Simulation summary

* AlAs₄GaIn₂ [P2/m, #10]: r²SCAN density 6.106 g/cm³, mean distance to the nearest neighbour 2.660 Å, lattice constant a 6.600 Å, lattice constant b 3.814 Å, lattice constant c 6.777 Å, β of the conventional cell 93.55 °
* TaCo2 [Cmmm]: r²SCAN density 13.33 g/cm³, mean distance to the nearest neighbour 2.516 Å, lattice constant a 3.656 Å, lattice constant b 11.39 Å, lattice constant c 3.575 Å, mean distance from the Co site to its 12 nearest neighbours 2.589 Å [measured: TaCo2 (α, MgZn2 type, P63/mmc): density = 12.73 g/cm³ (X-ray density, X-ray diffraction)]
* MgZnO2 [P-4m2], at 15 GPa: r²SCAN density 4.943 g/cm³, mean distance to the nearest neighbour 1.926 Å, shortest distance from O to its first shell of neighbours 1.922 Å, longest distance from O to its first shell of neighbours 1.939 Å, change in volume -13.47 %
* tetragonal La<sub>3</sub>YO<sub>4</sub>F<sub>4</sub> [I4mm]: r²SCAN density 5.792 g/cm³, mean distance to the nearest neighbour 2.392 Å, lattice constant a 5.683 Å, lattice constant c 11.46 Å, mean distance from Y to its 8 nearest neighbours 2.409 Å, mean distance from La to its 8 nearest neighbours 2.496 Å
* orthorhombic aluminum niobate (AlNbO<sub>4</sub>) [Pnc2]: HSE density 5.078 g/cm³, mean distance to the nearest neighbour 1.882 Å, lattice constant a 4.809 Å, lattice constant b 4.585 Å, lattice constant c 5.455 Å, mean distance from the Al site to its 6 nearest neighbours 1.930 Å
* tetragonal NbCu<sub>2</sub>Pt [P4/mmm]: r²SCAN density 11.96 g/cm³, mean distance to the nearest neighbour 2.659 Å, lattice constant a 3.761 Å, lattice constant c 4.075 Å, mean distance from the Cu site to its 12 nearest neighbours 2.735 Å
* orthorhombic Sr<sub>2</sub>NiO<sub>3</sub> [Immm]: r²SCAN density 5.543 g/cm³, mean distance to the nearest neighbour 2.104 Å, lattice constant a 3.579 Å, lattice constant b 3.783 Å, lattice constant c 12.47 Å, mean distance from the Ni site to its 4 nearest neighbours 1.898 Å
* monoclinic Sc<sub>2</sub>SnGeO<sub>7</sub> [Cm]: HSE density 4.446 g/cm³, mean distance to the nearest neighbour 1.869 Å, lattice constant a 6.542 Å, lattice constant b 8.866 Å, lattice constant c 5.181 Å, β of the conventional cell 102.2 °
* cubic ScZrRhCu [F-43m], ε<sub>biax</sub> = +0.75% in the (001) plane: r²SCAN density 7.266 g/cm³, mean distance to the nearest neighbour 2.822 Å, shortest distance from Cu to its first shell of neighbours 2.822 Å, longest distance from Cu to its first shell of neighbours 2.822 Å, strain normal to the (001) plane -0.905 %
* hexagonal NaCdP [P6<sub>3</sub>/mmc]: HSE density 4.030 g/cm³, mean distance to the nearest neighbour 2.769 Å, lattice constant a 4.366 Å, lattice constant c 8.306 Å, mean distance from the Na site to its 12 nearest neighbours 3.266 Å
* trigonal ZrTiGeS<sub>6</sub> [P3m1]: r2SCAN+D3(BJ) density 3.652 g/cm³, mean distance to the nearest neighbour 2.466 Å, lattice constant a 3.500 Å, lattice constant c 17.32 Å, mean distance from the Ge site to its 6 nearest neighbours 2.433 Å
* monoclinic Sn<sub>5</sub>Ge<sub>4</sub>Pb<sub>3</sub> [Cm]: r²SCAN density 6.433 g/cm³, mean distance to the nearest neighbour 2.684 Å, lattice constant a 16.62 Å, lattice constant b 4.500 Å, lattice constant c 10.80 Å, β of the conventional cell 105.9 °
* rhombohedral Mg<sub>2</sub>SSe [R-3m]: GGA-PBEsol density 3.527 g/cm³, mean distance to the nearest neighbour 2.641 Å, lattice constant a 3.759 Å, lattice constant c 18.42 Å, mean distance from the Mg site to its 6 nearest neighbours 2.659 Å
* orthorhombic hafnium germanate (HfGeO<sub>4</sub>) [Pmmm]: r²SCAN density 7.868 g/cm³, mean distance to the nearest neighbour 1.959 Å, lattice constant a 3.056 Å, lattice constant b 6.566 Å, lattice constant c 6.629 Å, mean distance from the Ge site to its 6 nearest neighbours 1.965 Å
* HfCuZn4 [P6/mmm]: r²SCAN density 9.405 g/cm³, mean distance to the nearest neighbour 2.566 Å, lattice constant a 4.215 Å, lattice constant c 5.779 Å, mean distance from the Cu site to its 14 nearest neighbours 2.796 Å
* orthorhombic Cr<sub>5</sub>Pt [Cmmm]: GGA-PBEsol (remark: doubtful) density 10.28 g/cm³, mean distance to the nearest neighbour 2.445 Å, lattice constant a 4.112 Å, lattice constant b 12.11 Å, lattice constant c 2.952 Å, mean distance from the Cr site to its first shell of neighbours 2.652 Å